Simulation summary

- Ga1 S2 Se4 Y3 in P1: AM05 (remark: doubtful: it includes the strain energy of another functional's geometry) ΔH_f -1.69 eV/atom